Compound & System & Theory & Remark & Result \\
\hline
hydroxylated (101) face of α-cristobalite SiO$_2$ with 4.9 OH nm⁻² present as single silanols & band of the antisymmetric C-H stretch of CH3 bonded to N (the higher in wavenumber of 2 such; 2 modes per cell) at the reacting site after the step O-H* + SiMe2(NMe2)2 → O-SiMe2(NMe2)* + HNMe2, in-plane cell area of 1.6 nm² & r2SCAN+rVV10 & such values missed their lab check in r2SCAN+rVV10; the product may have lower forms & lower end of the band's harmonic frequency range 3106 cm-1; harmonic vibrational frequency of the band's highest mode 3115 cm-1 \\
(-111) facet of monoclinic HfO$_2$ hydroxylated to 2.3 terminal and 2.3 bridging OH sites per nm² & band of the antisymmetric C-H stretch of CH3 bonded to Si (6 modes per cell) at the reacting site after the step O-H* + SiMe3Cl → O-SiMe3* + HCl, in-plane cell area of 1.3 nm² & r2SCAN+rVV10 & such values missed their lab check in r2SCAN+rVV10; the product may have lower forms & lower end of the band's harmonic frequency range 3055 cm-1; harmonic vibrational frequency of the band's highest mode 3097 cm-1 \\
2×1-reconstructed (100) face of silicon with each row consisting of identically oriented NH$_2$–Si–Si–H dimers & band of the scissor of NH2 bonded to Si (2 modes per cell) at the reacting site after the step N-H* + HfCl4 → N-HfCl3* + HCl, in-plane cell area of 1.2 nm² & r2SCAN+rVV10 & the product may have lower forms & lower end of the band's harmonic frequency range 1561 cm-1; harmonic vibrational frequency of the band's highest mode 1567 cm-1 \\
hydroxylated α-Al$_2$O$_3$(0001) (15.3 bridging OH/nm²) & band of the bend of OH bonded to two Al (the 3rd highest in wavenumber of 5 such; 4 modes per cell) at the reacting site after the step O-H* + MoCl5 → O-MoCl4* + HCl, in-plane cell area of 1.4 nm² & r2SCAN+rVV10 & such values missed their lab check in r2SCAN+rVV10; the product may have lower forms & lower end of the band's harmonic frequency range 874 cm-1; harmonic vibrational frequency of the band's highest mode 892 cm-1 \\
otherwise H-covered Ge(110) & band of the bend of GeH bonded to three Ge (4 modes per cell) at the reacting site after the step PH3(g) → PH2* + H* (at two bonded surface atoms (bare Ge and bare Ge)), 1.4 nm² cell & r2SCAN+rVV10 & the product may have lower forms & lower end of the band's harmonic frequency range 562 cm-1; harmonic vibrational frequency of the band's highest mode 576 cm-1 \\
β-Si$_3$N$_4$(0001) with NH$_2$ and NH coverages of 6.0 and 6.0 nm⁻² & band of the rock of NH2 bonded to Si (mixed with the bend of NH bonded to two Si; 7 modes per cell) at the reacting site before the step N-MoF5* + NH3 → N-MoF4(NH2)* + HF (earlier: MoF6 binds at N-H and loses F as HF; one surface proton had also moved), in-plane cell area of 1.5 nm² & r2SCAN+rVV10 & such values missed their lab check in r2SCAN+rVV10; less sure, as it couples to atoms that were held & lower end of the band's harmonic frequency range 799 cm-1; harmonic vibrational frequency of the band's highest mode 888 cm-1; ν̃_harm (E ⊥ surface) 874 cm-1; harmonic wavenumber for an electric field parallel to the surface 841 cm-1 \\